InCuF6 in C2/m
functional: HSE06
theoretical minimum direct band gap: 4.00 eV

RhMgCsCl6 in P312
functional: r2SCAN+rVV10
theoretical minimum direct band gap: 2.32 eV